Computed values

PET-OMAD-S (machine-learned potential) predicts that VHf₂TaSi₄ [Pmmm] has an E_form of -0.4 eV per atom.

SevenNet-0 (machine-learned potential) gives La2YIn3S6 [C2/m] an E_form of -1.4 eV per atom.

rVV10 predicts that BiTeS [C2/m] (remark: doubtful: it includes the strain energy of another functional's geometry) has an E_form of -0.3 eV per atom.

HSE06 gives Sc2InGaN4 [Imm2] an E_form of -1.0 eV per atom.